First-principles data

formula, symmetry, system, theory, remark, result
Au₆Cu, "I4/mmm, no. 139", -, r2SCAN meta-GGA, -, computed band gap 0.00 eV
SrRu2IrGa4, R-3m, "neutral Ir vacancy, 32-atom cell", r2SCAN meta-GGA, -, density of states within about 0.4 eV of the Fermi level 0.502 states/eV per atom
InGa₂Sb₃, "Cmc2₁, no. 36", "(110) surface plane, film thickness 8.6 Å", HSE06 hybrid DFT, -, computed band gap 1.49 eV
CuAl₄, "I4/mmm, no. 139", -, r2SCAN+D3(BJ), -, density of states within about 0.4 eV of the Fermi level 0.320 states/eV per atom
Nb₈NiPt₃, "I4mm, no. 107", -, MACE-MPA-0 (machine-learned potential), -, formation energy -0.34 eV/atom
LuH2Br, -, "neutral H vacancy (10-fold site) in a sheet, 32-atom cell", HSE12, -, work function 3.86 eV
IrSn, "P3̄m1, no. 164", "vanadium incorporated on the Sn sublattice, substitution level 1/18", r2SCAN meta-GGA, -, density of states within about 0.4 eV of the Fermi level 0.389 states/eV per atom
chalcopyrite MgSiP₂, "I4̄2d, no. 122", "Re(Mg) center, x_Re = 6.25%", DFT (PBEsol), -, net spin moment of the cell 1 μB; largest spin moment on one atom 0.293 μB
Pd₂InS₃, "P3̄m1, no. 164", "Sn(In) center, substitution level 1/6", rMS-RPBEl, -, density of states within about 0.4 eV of the Fermi level 0.405 states/eV per atom
YbAl₂Ge₂, -, "(0001) surface slab, approximately 14 Å thick", r2SCAN meta-GGA, 4f levels left out, electron affinity 4.19 eV
Cu2GeS3, Imm2, "Si substituting for Cu, 1 in 10", r2SCAN+SOC, -, density of states within about 0.4 eV of the Fermi level 0.172 states/eV per atom
Pb8SSe6Te, Cmmm, "neutral Se vacancy (site 2 of 2), 32-atom cell, from the pure elements", PET-OMat-S (machine-learned potential), -, formation energy 2.21 eV
Zr3Ge2SiN8, Imm2, "neutral Si interstitial, 28-atom cell, from the pure elements", TM, doubtful: it includes the strain energy of another functional's geometry, formation energy -1.42 eV
Ta2Te3, C2/m, -, rVV10, -, formation energy -0.26 eV/atom
ordered In₀.₂Al₀.₈P, "I4̄, no. 82", -, r2SCAN meta-GGA, -, hole mass (harmonic mean over directions) 0.342 m_e
CsBH₄, "F4̄3m, no. 216", -, r2SCAN meta-GGA, -, computed smallest direct gap 6.102 eV
AuAg₄In, "C2/m, no. 12", "(100) surface plane, film thickness 17.3 Å", r2SCAN meta-GGA, "doubtful: the k-mesh, or the interpolation on it, may be too coarse", work function 4.11 eV
Ta₃TiP₄, "C2, no. 5", -, PET-OMat-S (machine-learned potential), -, transverse speed of sound in a polycrystal 3.335 km/s; elastic Debye temperature 440.3 K
MnHfF₆, "Fm3̄m, no. 225", "neutral Hfᵢ center, 32-atom supercell", HISS, -, computed gap between filled and empty levels 1.936 eV; net spin moment of the cell 24 μB; largest spin moment on one atom 4.457 μB
BeLa3LuS7, P63, "Sb substituting for S (site 1 of 3), 1 in 14", SOGGA, -, substitution energy 3.72 eV
B1 NdP, -, "(001) surface plane, film thickness 5.8 Å", HSE06 hybrid DFT, doubtful: it includes the strain energy of another functional's geometry, surface energy 0.57 J/m2
W₃RhB₃, "Cmcm, no. 63", "S(B) center (next to 2 B), substitution level 1/18", HSE06 hybrid DFT, -, density of states within about 0.4 eV of the Fermi level 0.285 states/eV per atom
FeTa₂S₆, "Cm, no. 8", -, HSE06+D3, -, bulk modulus 44 GPa
Ge₂C, "I4̄m2, no. 119", -, LAK, "doubtful: the average over energy may be far from the value at the Fermi level itself, and can even change the other way", density of states within about 0.4 eV of the Fermi level 0.030 states/eV per atom
InVO₄-V, -, -, CAM-B3LYP, -, computed widest gap near the Fermi level 6.160 eV; computed gap between filled and empty levels 6.160 eV
Sn₂GeSiO₈, "P2/m, no. 10", -, GW (G₀W₀@HSE06), -, computed band gap 4.37 eV
InGa₃P₂As₂, "Cm, no. 8", "(010) surface plane, film thickness 8.0 Å", DFT (PBEsol), -, electron affinity 4.08 eV
Sr₂ZnGa₄Al₃, "P4̄m2, no. 115", "neutral V(Al) center (5-fold site), 30-atom supercell", r2SCAN meta-GGA, -, density of states within about 0.4 eV of the Fermi level 0.307 states/eV per atom
Mo4SeTe7, Cm, "neutral Mo vacancy (site 4 of 4), 24-atom cell, from the pure elements", r2SCAN+rVV10, -, formation energy 3.48 eV
CdHg₂S₂Se, "Cmc2₁, no. 36", "Te(S) center, substitution level 1/12", r2SCAN-L, doubtful: it includes the strain energy of another functional's geometry, substitution energy 0.35 eV
RhNi, "I4₁/amd, no. 141", -, HSE06 hybrid DFT, "doubtful: a missing or small moment may come from starting with too little spin, or none", density of states within about 0.2 eV of the Fermi level 0.855 states/eV per atom
Fe₇Ir, "I4/mmm, no. 139", "(100) surface plane, film thickness 6.0 Å", r2SCAN+rVV10, doubtful, spin polarisation near the Fermi level -59.20 %